Calculated properties

Formula	Space group	Case	Theory	Remark	Result	lab value
In₂Ga₃AlN₆	Cm	Sn substituting for In (site 2 of 2), site fraction 1/6	DFT (PBEsol)	-	substitutional energy 0.92 eV	-
TiIrO₄ (010)	Cmmm	slab thickness = 13.1 Å	SevenNet-l3i5 (machine-learned potential)	-	surface formation energy 0.67 J m⁻²	-
YScAl₂N₄	Cmmm	-	DFT-LDA	doubtful: it includes the strain energy of another functional's geometry	ΔHf -1.55 eV/atom	-
wurtzite GaAs (112̄0)	P6₃mc	slab thickness = 4.0 Å	vdW-DF-C09	-	VBM depth below vacuum 5.44 eV	GaAs (F-43m): ionisation energy 5.56 eV
BaAlSi (112̄0)	P6̄m2	slab thickness = 4.3 Å	SCAN	-	work function φ 3.06 eV	-
HfPt2Se5Te	Cm	-	DFT (PBEsol)	-	bulk elastic modulus 32 GPa	-
Cd₅STe₄	Cm	-	DFT (r2SCAN)	-	cell volume per atom 33.2 Å^3/atom	-
α-AgAlO₂	-	Sc substituting for Al, site fraction 1/7	DFT (PBE)	-	substitutional energy -0.76 eV	-
La₂Sc₈AlInN₁₂	C2/m	-	DFT (r2SCAN)	-	avg. distance from In to its 2 NNs 2.203 angstrom; avg. distance from Al to its 2 NNs 1.964 angstrom	-
Ag₃O₄ (010)	P2₁/c	slab thickness = 13.8 Å	DFT (PBEsol)	-	avg. NN distance rNN 2.011 angstrom; film thickness (nucleus to nucleus) 12.39 angstrom; shortest interatomic distance d_min 1.975 angstrom	-
KAg₃Se₂ (110)	C2/m	slab thickness = 8.5 Å	DFT (PBE)	-	VBM depth below vacuum 5.00 eV	-
TiTaNb₂C₂	P3m1	Hf substituting for Ta, site fraction 1/4	DFT (PBEsol)	-	D(E) averaged from about 0.4 eV below to about 0.4 eV above EF 0.637 states/eV per atom	-
WMoO₄	P6̄m2	neutral antisite Mo on the W sublattice, 24-atom supercell, referenced to the pure elements	DFT-LDA	doubtful: it includes the strain energy of another functional's geometry	energy of formation -0.03 eV	-
Li₂TaNbO₆	R3	neutral vacant Li site (site 2 of 2), supercell of 40 atoms	SCAN	-	total magnetization of the cell 1 μB; maximum atom-resolved spin moment 0.125 μB	-
In₂ScN₃	Cmc2₁	-	DFT (PBE)	-	bulk elastic modulus 128 GPa	-
Li₂LaAl	Fm3̄m	neutral vacant Li site, 32-atom supercell, referenced to the pure elements	optB88-vdW	doubtful: it includes the strain energy of another functional's geometry	energy of formation 0.59 eV	-
Pt2Ni2GeSi3	Pm	-	PW91	-	D(E) averaged from about 0.4 eV below to about 0.4 eV above EF 0.259 states/eV per atom	-
Zn₅S₄Te	I4̄m2	-	DFT (PBE)	without LO-TO splitting	ω_max(Γ) 308 cm-1	-
FePt₂Ni	C2/m	-	MACE-MPA-0 (machine-learned potential)	-	cell volume per atom 13.8 Å^3/atom	-
WSSe	-	neutral vacant Se site in a sheet, 36-atom supercell, referenced to the pure elements	DFT (PBE)	doubtful: it includes the strain energy of another functional's geometry	energy of formation 2.39 eV	-
La2O2Te	I4/mmm	(101) surface, 11.8 Å film	DFT (PBE)	-	avg. NN distance rNN 2.534 angstrom; film thickness (nucleus to nucleus) 10.14 angstrom; shortest interatomic distance d_min 2.243 angstrom	-
BiSbTe₃	R3m	sheet, layer count 1	PBEsol+D3	-	electron affinity χ 4.38 eV	-
tetragonal NaBH₄	P4₂/nmc	neutral vacant H site, supercell of 24 atoms	PBE0@PBE	-	calculated E_LUMO − E_HOMO 3.264 eV; total magnetization of the cell 1 μB; maximum atom-resolved spin moment 0.134 μB	-
Sr2Ca2SiGe	Pmn21	(100) surface, 9.8 Å film	DFT (PBE)	doubtful: it includes the strain energy of another functional's geometry	surface formation energy 0.73 J m⁻²	-
L12 NbCo₃ (111)	-	slab thickness = 8.3 Å	DFT (PBEsol)	-	surface formation energy 3.00 J m⁻²	-
wurtzite GaN	-	neutral N self-interstitial, 36-atom simulation cell, N-rich chemical potentials	MACE-MPA-0 (machine-learned potential)	-	energy of formation 3.65 eV	-
Sc3CoC4	Immm	(100) surface, 5.1 Å film	DFT-LDA	-	work function φ 3.99 eV	-
ferroelectric LiNbO₃ (112̄0)	-	slab thickness = 7.7 Å	DFT (PBEsol)	-	avg. NN distance rNN 1.875 angstrom; film thickness (nucleus to nucleus) 7.932 angstrom; shortest interatomic distance d_min 1.756 angstrom	-
Ga₂NP	P3m1	neutral antisite Ga on the P sublattice (site 3 of 3), 36-atom supercell, referenced to the pure elements	DFT (PBEsol)	-	energy of formation 2.06 eV	-
Si₃GeC₂O₄	C2	sheet, 2-layer	r2SCAN+D3(BJ)	-	avg. NN distance rNN 1.717 angstrom; vertical distance between the top and bottom atoms 10.02 angstrom; average layer spacing d_avg 6.134 angstrom	-
HfNi2Sb	P63/mmc	-	DFT (PBE)	-	D(E) averaged from about 0.2 eV below to about 0.2 eV above EF 0.675 states/eV per atom	-
PtHgSn	F-43m	Ni substituting for Pt, 1 in 8	DFT (PBEsol)	-	D(E) averaged from about 0.4 eV below to about 0.4 eV above EF 0.434 states/eV per atom	-